Computed values

W<sub>2</sub>Mo<sub>2</sub>S<sub>3</sub>Te<sub>5</sub> in Pm, under uniaxial strain of +0.75% in the [100] direction / DFT-LDA / electron band mass: 0.66 m_e
CsKAgLaCl6 in F-43m / DFT (r2SCAN) / calculated band gap E<sub>g</sub>: 3.96 eV
InGa<sub>3</sub>Se<sub>4</sub> in P3m1, in the InGa<sub>3</sub>S<sub>4</sub> lattice / PBE+D3(BJ) (remark: without LO-TO splitting) / top zone-centre optical mode: 323 cm^-1
MgH2SO5 in C2/c / SevenNet-l3i5 (machine-learned potential) / heat of formation: -1.67 eV atom⁻¹ [lab value: formation enthalpy -380.4 kcal/mol (298 K)]
AgBiO<sub>2</sub> in R-3m, biaxially strained by +1.5% in the (0001) plane / DFT (PBE) / unit cell dimension a: 3.753 Å / lattice parameter c: 18.97 Å / crystal density: 7.509 g/cc / mean nearest-neighbour distance: 2.159 Å / d<sub>min</sub>(Bi–first shell): 2.427 Å / distance from Bi to its farthest first-shell neighbor: 2.427 Å
EuPdCdCu in F-43m / SevenNet-0 (machine-learned potential) / heat of formation: -0.33 eV atom⁻¹
CsKAgAuCl<sub>6</sub> in F-43m / DFT (r2SCAN) / calculated band gap E<sub>g</sub>: 0.00 eV
anti-CdI2-type Ti<sub>2</sub>O, at 4 gigapascals / DFT (PBEsol) / N(E) within ~0.2 eV of E<sub>F</sub>: 0.353 states/eV per atom / mean Fermi speed: 3.729 10⁵ m/s / intraband plasma frequency ω<sub>p</sub> (isotropic average): 3.674 eV / ab-plane unscreened plasma frequency: 3.005 eV / Drude ħω_p (c-axis component): 4.737 eV / ⟨ρλ⟩ (orientational average): 16.09 10⁻¹⁶ Ω m²
Mg<sub>4</sub>Ir<sub>10</sub>CoNiB<sub>4</sub> in P4/m, biaxially strained by -3.6% in the (001) plane / DFT (r2SCAN) / N(E) within ~0.4 eV of E<sub>F</sub>: 0.431 states/eV per atom / near-E<sub>F</sub> spin polarization: -11.14 % / maximum local spin moment: 2.222 Bohr magnetons
CdZnW<sub>2</sub>O<sub>8</sub> in P2, biaxially strained by -1% in the (001) plane / DFT (PBEsol) / V/N: 11.7 A^3/atom
CdMnGeO<sub>4</sub> in Imma / DFT (PBEsol) / calculated band gap E<sub>g</sub>: 0.28 eV
monoclinic InGaO3 in C2/m, -1.6% biaxial strain in the (001) plane / DFT (PBEsol) / unit cell dimension a: 12.79 Å / b-axis lattice constant: 3.181 Å / lattice parameter c: 6.091 Å / crystal density: 6.364 g/cc / mean nearest-neighbour distance: 1.898 Å / d<sub>min</sub>(O–first shell): 1.828 Å
MgP2SnS6, sheet, +1.6% biaxial strain in its plane / DFT-LDA / reciprocal of the direction-averaged inverse hole effective mass: 0.746 m_e / strain energy: 3.618 meV per atom / average in-plane stress σ<sub>2D</sub> (+ tensile, − compressive): 1.111 N/m
SrBiCuS<sub>3</sub> in Cmcm / AM05 / softest optical mode frequency at q = 0 (negative if unstable): 43.54 cm^-1
AgIn in P-3m1, biaxially strained by +2% in the (0001) plane / DFT (PBEsol) / V/N: 21.0 A^3/atom
PtAsF, two-dimensional crystal, uniaxial strain ε<sub>yy</sub> = +1.5%, y in-plane and ⊥ shortest lattice vector / DFT-LDA / softest optical mode frequency at q = 0 (negative if unstable): 184.5 cm^-1
CdMnTe<sub>2</sub> in Cm, under uniaxial strain of +3.6% in the [010] direction / DFT (PBE) / net spin moment: 0.00 μ_B/atom
Al<sub>2</sub>PAs in P-4m2 / DFT (r2SCAN) / V/N: 21.7 A^3/atom
CrGeTe<sub>3</sub>, two-dimensional crystal / HSE03 / VBM depth below vacuum: 5.12 eV
RbKTiCl<sub>6</sub> in F-43m / hybrid DFT (HSE06) / calculated band gap E<sub>g</sub>: 3.46 eV
ScInAl<sub>2</sub>N<sub>4</sub> in Pm, under uniaxial strain of +1.2% in the [010] direction / DFT (PBE) / strain energy: 1.190 meV per atom / longitudinal stress in uniaxial tension (+) or compression (−): 2.485 GPa
rock-salt SnTe / DFT-LDA (remark: doubtful: it includes the strain energy of another functional's geometry) / heat of formation: -0.27 eV atom⁻¹ [lab value: formation enthalpy -59.4 kJ/mol, or -0.308 eV/atom]
BiSbSTe<sub>2</sub> in Pm / DFT (PBEsol) (remark: doubtful: the gap is so narrow that the bands may be inverted) / electron band mass: 0.15 m_e
ScAlN<sub>2</sub> in P4/mmm, biaxially strained by -2% in the (001) plane / GW (G₀W₀@PBE) / calculated band gap E<sub>g</sub>: 1.64 eV